Compound	Case	Theory	Remark	Result
non-crystalline In–Ga–Zn oxide with [In]:[Ga]:[Zn] = 1:1:2	H atom (of a hydroxyl; nearest O at 0.981 and 1.88 Å; its O has In at 2.12 Å (which has 5 O), In at 2.17 Å (5 O)) at interstitial H (charge -1; as a hydroxyl; nearest metals In at 2.5 Å, In at 2.6 Å, In at 2.8 Å, Zn at 2.8 Å and Ga at 3.0 Å)	LAK on r²SCAN geometries	such values missed their lab check, which had only other elements; a learned potential made the glass; metals trap two of the electrons, and in HSE06 such forms are almost never as stable as charge +1; includes a lasting rearrangement of the glass	quadrupole coupling C_Q of ²H 0.243 MHz; field-gradient asymmetry η 0.06
O-vacancy defect near the interface of an amorphous HfO$_{2}$ film on amorphous InGa$_{3}$Zn$_{2}$O$_{8}$	1.0 Å into the amorphous HfO2 from interface 1, total charge 0, reaction: the O vacancy + H2 → 2 H on its cations	r2SCAN	one path at one site in one model; the H2 is bound to the site; not checked against measurements	energy of the transition state relative to the neutral site alone and H2 in the gas 0.06 eV; energy of the final state relative to the neutral site alone and H2 in the gas -1.50 eV